Simulation summary

crystal	space group	functional	lightness in the CIE L*a*b* color space	CIELAB a* (+ red, − green)	CIE b*	C* (CIELAB color)
cubic SrRh₃C	No. 221	r2SCAN	82	-3	6	6
cubic perovskite BaRuO3	Pm-3m	r2SCAN	45	1	-21	21
tetragonal CaMg₄Sn₃	No. 123	r2SCAN	79	-1	-4	4
monoclinic RhIr₂Sn₄	No. 12	r2SCAN	76	0.00	7	7